Calculated properties

* monoclinic Na₂Mg₃H₈ in C2/m: r2SCAN meta-GGA average Bader charge of Na 0.86 e, average Bader charge of Mg 1.67 e, average Bader charge of H -0.84 e
* Ti4AgAu in P4/mmm: r2SCAN meta-GGA average Bader charge of Ag -1.04 e, average Bader charge of Au -1.32 e
* SrIr2As2 in I4/mmm: r2SCAN meta-GGA average Bader charge of Sr 1.43 e, average Bader charge of Ir -0.49 e, average Bader charge of As -0.22 e
* monoclinic C₁₂H₁₉N₃O₅ in C2: r2SCAN+rVV10 average Bader charge of C 0.54 e, average Bader charge of H 0.18 e, average Bader charge of O -1.19 e, average Bader charge of N -1.31 e
* monoclinic Cs₂BaPb₂S₄ in C2/m: r2SCAN+rVV10 average Bader charge of Cs 0.81 e, average Bader charge of Ba 1.44 e, average Bader charge of Pb 0.77 e, average Bader charge of S -1.15 e
* orthorhombic BaZn₅ in Pnma: r2SCAN meta-GGA average Bader charge of Ba 1.15 e, average Bader charge of Zn -0.23 e
* cubic Co₁₀AlB₃ in Fm-3m: r2SCAN meta-GGA average Bader charge of Co -0.05 e, average Bader charge of Al 1.96 e, average Bader charge of B -0.50 e
* Nb2Co3Rh3 in Pmmm: r2SCAN meta-GGA average Bader charge of Nb 1.35 e, average Bader charge of Co -0.13 e, average Bader charge of Rh -0.77 e